Computed values

According to BEEF-vdW, a neutral vacant bismuth site in USbBi (space group P4/nmm) (24-atom cell, μ_i = μ_i(pure element)) (remark: doubtful: it includes the strain energy of another functional's geometry) has a defect formation energy of 0.89 eV.
At the rev-vdW-DF2 level, a sheet of CdAt2 (space group P-3m1) (1 layer) shows a cleavage energy of 0.22 J/m2.